First-principles data

formula & space group & system & functional & remark & enthalpy of formation [eV atom⁻¹] \\
\hline
trigonal Cs$_2$MoI$_6$ & P$\bar{3}$m1, no. 164 & - & PET-OMat-S (machine-learned potential) & - & -0.9 \\
monoclinic ZnHgAs$_2$P$_2$ & C2, no. 5 & superlattice, 1/1 stacking & PET-OMAD-S (machine-learned potential) & - & 0.0 \\
tetragonal RbKBa$_2$P$_2$ & P$\bar{4}$m2, no. 115 & superlattice, 1/1 stacking & MS2 & doubtful: it includes the strain energy of another functional's geometry & -0.7 \\
orthorhombic RuWCo$_2$ & Pmm2, no. 25 & superlattice, 1/1 stacking & PBEsol & - & 0.0 \\